Computed values

Ni₃Co₄Al [#123], on the lattice of Ti3Co4Al | rev-vdW-DF2+SOC | electronic density of states near the Fermi level (within about 0.2 eV): 1.852 states/eV per atom | highest spin magnetic moment among all atomic sites: 1.530 Bohr magnetons | magnitude of the largest atomic orbital magnetic moment: 0.097 Bohr magnetons
ScGa₂YN₄ [#25] | DFT-PBEsol (remark: without LO-TO splitting) | maximum zone-center phonon frequency (no LO-TO splitting): 639 1/cm
L12 MnPt₃, spins up-up-down-down | AM05 (remark: doubtful) | energy relative to the ferromagnetically initialized state: 12.50 meV per Mn atom
Fe₄GaAl₅ [#123], spins ferromagnetic | DFT-PBEsol | single-crystal elastic constant C13: 117.9 GPa | single-crystal elastic constant C33: 161.7 GPa | single-crystal elastic constant C44: 118.1 GPa | highest spin magnetic moment among all atomic sites: 0.757 Bohr magnetons | Poisson's ratio (Hill): 0.262 | polycrystalline longitudinal sound velocity: 6.698 km s⁻¹
Be₂Zn₃S₅ [#160] | DFT-r2SCAN | electron effective mass: 0.42 m₀
FeCo₂Ga₃ [#123] | DFT-PBEsol | net magnetization: 0.0 μ_B/atom
FeAl₄ [#87] | BLYP | electronic density of states near the Fermi level (within about 0.2 eV): 0.521 states/eV per atom
CaMgTi₂O₆ [#31] | MN15-L | calculated energy band gap: 3.5 eV
LaTaO₄ [#88], at 10 GPa | DFT-r2SCAN | a-axis lattice constant: 5.310 Å | unit-cell parameter c: 11.15 Å | ρ: 8.106 g/cc | mean nearest-neighbor separation: 1.965 Å | minimum first-shell coordination distance d_min of La: 2.439 Å | largest La–ligand distance in the first coordination shell: 2.443 Å
K₄Au₂PBi [#38], +2% uniaxial strain along [100] | DFT-PBEsol | electron effective mass: 0.36 m₀
W₅MoN₆ [#156], +2% biaxial strain in the (0001) plane | DFT-HSE06 | electronic density of states near the Fermi level (within about 0.4 eV): 0.576 states/eV per atom
CaGeSe₂O₈ [#166] | DFT-r2SCAN | volume: 14 Å^3/atom